{"compound": "As1 B2 Sb1", "space_group": "No. 8", "system": "50% unlike-species pairs, Cm ordering", "method": "HSE06 hybrid DFT", "density [g/cm³]": 5.791, "mean distance to the nearest neighbour [Å]": 2.115, "lattice constant a [Å]": 13.14, "lattice constant b [Å]": 3.521, "lattice constant c [Å]": 8.443, "β of the conventional cell [°]": 106.0}